* OH-covered a-InGaZnO4 with 6.9 OH nm⁻², reaction O-H* + O-Zr(NEtMe)3* → (O)2Zr(NEtMe)2* + HNEtMe (later ligand exchange; following O-H* + Zr(NEtMe)4 → O-Zr(NEtMe)3* + HNEtMe; the grafted Zr is bonded to one O and one OH of the surface), A = 1.16 nm² per surface cell: rev-vdW-DF2//r²SCAN+rVV10 (remark: r2SCAN+rVV10 missed its lab check on barriers; a higher saddle may lie on the way; may be largely strain; one patch of a glass that a learned potential made; other bonds change too; the forward barrier counts from a state in which a bond has already changed; the saddle covers only a later part of the step; the saddle covers only part of the step; the saddle may be that of another motion) activation energy of the reverse reaction starting from the adsorbed products 0.78 eV
* hydroxylated α-Al2O3(0001), with 15.3 bridging OH per nm², etch step *Al + *OH + HF(g) + HF(g) → *Al-F + HF(g) + H2O(g) (HF turning OH into H2O, with a second HF as the proton's relay), 1.37 nm² cell: rev-vdW-DF2//r²SCAN+rVV10 (remark: not checked against measurements; a barrierless path may exist; a higher saddle may lie on the way; a lower path may exist; a surface atom is also pulled from its site; the saddle covers only a later part of the step; the saddle covers only part of the step) E_a,rev (from the adsorbed products) 0.65 eV
* silicon dangling bond back-bonded to three silicon atoms near the interface of HfO2 with Si(001), 0.7 Å into the Si from interface 2, the lower (001) face of Si against HfO2, total charge 0, reaction: Si• + H2O → Si-OH + H: DFT (r2SCAN) (remark: one path at one site in one model; the bonds that change differ from those named; the released atom ends up bonded, not free; only one step of a longer route, starting from an intermediate; not checked against measurements) energy of the transition state relative to the final state 1.69 eV
* amorphous HfO2 film surface carrying 6.7 fluorine atoms per nm², etch step *HfF4 + HCl(g) → *HfF4-Cl + H (on 1 O), where Cl is shared with Hf (HCl splitting its H-Cl bond), initial first coordination shell of one Hf: O at 1.96, 2.03, 2.03 Å and F at 2.16, 2.18, 2.25, 2.43 Å, in-plane cell area 1.19 nm²: RPBE//r²SCAN+rVV10 (remark: not checked against measurements; a barrierless path may exist; a higher saddle may lie on the way; one patch of a glass that a learned potential made; one site of one small amorphous model; other bonds change too; the product isn't quite the equation's; the saddle covers only a later part of the step; the saddle covers only part of the step; the saddle may be that of another motion; the surface is metastable, as it has a lower form) activation barrier in the reverse direction 0.49 eV
* ordinary Al–O bond near the interface between the Al2O3 film and the As-terminated In0.5Ga0.5As(001) surface, 1.0 Å into the amorphous Al2O3 from interface 1, the upper As-terminated (001) face of In0.5Ga0.5As against Al2O3, total charge 0, reaction: Al-O + HCl → Al-Cl + H-O: hybrid DFT (HSE06) (remark: one path at one site in one model; the bonds that change differ from those named; an end point may not be fully relaxed; more than one step, with one saddle converged; not checked against measurements) energy of the transition state relative to the final state 2.00 eV
* TiN(111), with a full layer of O in the places of the next N, and H on one O in three, reaction O-H* + SiMe3(NMe2) → O-SiMe3* + HNMe2 (first ligand exchange), A = 0.93 nm² per surface cell: RPBE//r²SCAN+rVV10 (remark: r2SCAN+rVV10 missed its lab check on barriers; a higher saddle may lie on the way; the saddle covers only a later part of the step; the saddle covers only part of the step) activation energy of the reverse reaction starting from the adsorbed products 1.78 eV
* normally bonded Si-Si pair close to the interface in SiO2-on-Si(001) model 2, 1.9 Å into the Si from interface 1, total charge 0, reaction: Si-Si + NH3 → Si-NH2 + H-Si: r²SCAN+rVV10 (remark: one path at one site in one model; an end point may not be fully relaxed; more than one step, with one saddle converged; not checked against measurements) energy of the transition state relative to the final state 1.94 eV
* •Ge≡O3 defect near the GeO2/Ge(001) interface, 3.7 Å into the amorphous GeO2 from interface 2, total charge 0, reaction: Ge• + H2O → Ge-OH + H: HISS (remark: one path at one site in one model; the released atom ends up bonded, not free; not checked against measurements) energy of the transition state relative to the final state 1.73 eV
* germanium dangling bond back-bonded to three germanium atoms near the interface of HfO2 with Ge(001), 0.6 Å into the Ge from interface 1, the upper (001) face of Ge against HfO2, total charge +1, reaction: Ge-H → bare Ge + H in a nearby bond: hybrid DFT (HSE06) (remark: one path at one site in one model; a route with other bond changes is lower; an end point may not be fully relaxed; may include a change elsewhere in the stack; the climb out of an intermediate well exceeds this barrier; more than one step, with one saddle converged; not checked against measurements) energy of the transition state relative to the final state 0.57 eV
* α-cristobalite SiO2(101) with 4.9 single silanols per nm², reaction O-GaMe2* + O3 → O-GaMe(OOOMe)* (oxidant's insertion; following O-H* + GaMe3 → O-GaMe2* + CH4; the grafted Ga is bonded to one O and one OH of the surface), 1.63 nm² cell: RPBE//r²SCAN+rVV10 (remark: not checked against measurements; a higher saddle may lie on the way; a lower path may exist; its electronic state is in doubt; one determinant describes ozone poorly; the saddle covers only a later part of the step; the saddle covers only part of the step; the saddle may be that of another motion) ΔE‡_rev 2.28 eV
* LaF3 surface with (0001) orientation, ligand transfer F* + B(CH3)3 → CH3* + BF(CH3)2, which hands CH3 to a top La atom (originally bonded to 9 F), surface area of 1.33 nm² per cell: RPBE//r²SCAN+rVV10 (remark: r2SCAN+rVV10 missed its lab check on barriers; a higher saddle may lie on the way; a lower path may exist; the barrier may be largely the molecule's release from another site; the saddle covers only a later part of the step; the saddle covers only part of the step) E_a,rev (from the adsorbed products) 0.52 eV
* dangling bond of O3≡Si• type near the SiO2/Si0.75Ge0.25(110) interface (Si0.75Ge0.25 strained to Si), 4.3 Å into the amorphous SiO2 from interface 2, total charge 0, reaction: Si-H + NH3 → Si-NH2 + H2: DFT (r2SCAN) (remark: one path at one site in one model; an end point may not be fully relaxed; may include a change elsewhere in the stack; more than one step, with one saddle converged; the path dips below its end; not checked against measurements) energy of the transition state relative to the final state 1.55 eV
* 4H-SiC(0001) slab whose top-layer Si atoms are each capped with a single H, etch step (*C)SiF3 + HF(g) + H2O(g) → *CH + H2O(g) + SiF4(g) (HF breaking the last Si-C back bond, with H2O as the proton's relay; once the site has reacted with 2 HF), simulation cell of 0.98 nm²: HSE06-D3(BJ)//r²SCAN+rVV10 with a ωB97M-V cluster correction (remark: r2SCAN+rVV10 missed its lab check on barriers; a barrierless path may exist; a higher saddle may lie on the way; a lower path may exist; may include the relief of strain in an etched pit; on the hexagonally stacked one of this polytype's two terraces; the saddle covers only a later part of the step; the saddle covers only part of the step) reverse barrier height measured from the adsorbed product state 4.51 eV
* N3≡Ga• dangling bond near the SiO2/Al0.25Ga0.75N polar-face interfaces, 0.6 Å into the Al0.25Ga0.75N from interface 1, the metal face, (0001), of Al0.25Ga0.75N against SiO2, total charge 0, reaction: among the atoms of Ga• + HF, a step that breaks F-H and forms Al-F and O-H: HISS (remark: one path at one site in one model; a more direct path may be much lower; an end point may not be fully relaxed; more than one step, with one saddle converged; the path dips below its end; no saddle lies above both ends; not checked against measurements) energy of the transition state relative to the final state 1.17 eV
* Br/Si(100)-(2×1) with Br-Si-Si-Br dimers, etch step (*Si)2(*SiBr)SiBr + H2O(g) → (*Si)2(*SiBr)Si(OH) + HBr(g) (H2O replacing Br), simulation cell of 1.18 nm²: rev-vdW-DF2//r²SCAN+rVV10 (remark: r2SCAN+rVV10 missed its lab check on barriers; a higher saddle may lie on the way; the saddle covers only a later part of the step; the saddle covers only part of the step; the saddle may be that of another motion) reverse barrier height measured from the adsorbed product state 0.65 eV
* adsorbate-free AlSb(110), reaction GaCl3(g) → GaCl2* + Cl* (dissociative adsorption; GaCl2 goes to the Sb atom and Cl to the Al atom) at two bonded surface atoms (bare Al and bare Sb), A = 1.61 nm² per surface cell: HSE06-D3(BJ)//r²SCAN+rVV10 (remark: r2SCAN+rVV10 missed its lab check on barriers; other bonds change too; the saddle may be that of another motion) ΔE‡_rev 0.23 eV
* OH-covered a-Ta2O5 with 4.7 OH nm⁻², reaction O-Zr(C5H5)(NMe2)2* + H2O → O-Zr(C5H5)(NMe2)(OH)* + HNMe2 (co-reactant's ligand exchange; following O-H* + ZrCp(NMe2)3 → O-Zr(C5H5)(NMe2)2* + HNMe2; the grafted Zr is bonded to one O of the surface; one surface proton has also moved), A = 1.27 nm² per surface cell: HSE06-D3(BJ)//r²SCAN+rVV10 (remark: r2SCAN+rVV10 missed its lab check on barriers; a barrierless path may exist; a lower path may exist; one patch of a glass that a learned potential made; other bonds change too; the starting surface has a lower form) activation energy of the reverse reaction starting from the adsorbed products 1.82 eV, overall reaction barrier, maximum energy rise from any state to a subsequent state, including product desorption 0.73 eV
* an O vacancy near the interface of amorphous HfO2 on amorphous InGaZnO4, 5.6 Å into the amorphous HfO2 from interface 2, total charge +2, reaction: H in the O vacancy + H on a nearby anion → the vacancy + H2: DFT (r2SCAN) (remark: one path at one site in one model; the H2 is bound to the site; the end is hardly a minimum; only one step of a longer route, starting from an intermediate; not checked against measurements) energy of the transition state relative to the final state 0.02 eV, reaction energy ΔE_r (E_FS − E_IS) 0.13 eV
* Ge dangling bond bonded to two Si atoms and one Ge atom near the interface between SiO2 and fully relaxed Si0.5Ge0.5(001), 0.5 Å into the Si0.5Ge0.5 from interface 2, total charge 0, reaction: Ge-H → H in one of that atom's back bonds: hybrid DFT (HSE06) (remark: one path at one site in one model; the products have a lower arrangement; this method missed its lab check) energy of the transition state relative to the final state 0.07 eV, reaction energy ΔE_r (E_FS − E_IS) 1.41 eV
* pristine (001) facet of anatase TiO2, etch step COF2(g) → COF (on 1 O and 1 Ti) + F (on 1 Ti) (COF2 breaking its C-F bond), surface area of 1.28 nm² per cell: r²SCAN+rVV10 (remark: not checked against measurements; a barrierless path may exist; a higher saddle may lie on the way; the path starts from an adduct; the saddle covers only a later part of the step; the saddle covers only part of the step; the surface is metastable, as it has a lower form) activation barrier in the reverse direction 1.01 eV
* O vacancy near the interface of SiO2 on relaxed Si0.25Ge0.75(001), 0.1 Å into the Si0.25Ge0.75 from interface 1, total charge +1, reaction: Si-H-Si → Si-Si + H on a nearby anion: hybrid DFT (HSE06) (remark: one path at one site in one model; the products have a lower arrangement; not checked against measurements) energy of the transition state relative to the final state 1.23 eV, reaction energy ΔE_r (E_FS − E_IS) 0.69 eV
* a Si dangling bond (backed by two Si and one O) near the interface of HfO2/SiO2 on Si(001) (model 2), 0.5 Å into the Si from interface 1, the upper (001) face of Si against SiO2, total charge 0, reaction: Si• + NH3 → Si-NH2 + H: r²SCAN+rVV10 (remark: one path at one site in one model; the bonds that change differ from those named; the released atom ends up bonded, not free; not checked against measurements) energy of the transition state relative to the final state 1.42 eV
* hydroxylated rutile SnO2(110) with 4.7 terminal OH and 4.7 bridging OH per nm², reaction O-Sn(tBu)(NMe2)2* + H2O → O-Sn(tBu)(NMe2)(OH)* + HNMe2 (co-reactant's ligand exchange; following O-H* + Sn(tBu)(NMe2)3 → O-Sn(tBu)(NMe2)2* + HNMe2; the grafted Sn is bonded to one O of the surface), A = 1.29 nm² per surface cell: r²SCAN+rVV10 (remark: this method missed its lab check on barriers; a lower path may exist; other bonds change too; sensitive to the slab's thickness) activation energy of the reverse reaction starting from the adsorbed products 0.63 eV, overall reaction barrier, maximum energy rise from any state to a subsequent state, including product desorption 0.59 eV
* otherwise clean Si0.5Ge0.5(001)-(2×1) strained to the Si lattice constant (−2.0%), reaction GaCl2* → GaCl* + Cl* (decomposition of an adsorbed fragment; the group's Cl moves to a surface Ge atom that is two bonds from its site, and its Ga atom bonds to a surface Si atom that is two bonds from its site) at the two atoms of one dimer (Si-GaCl2 and Si-Cl), A = 2.36 nm² per surface cell: RPBE//r²SCAN+rVV10 (remark: r2SCAN+rVV10 missed its lab check on barriers; may be too high, as neighbouring dimers tilt alike at a saddle; one random arrangement of the alloy; other bonds change too; the saddle may be that of another motion; the surface rearranged as it relaxed) ΔE‡_rev 0.55 eV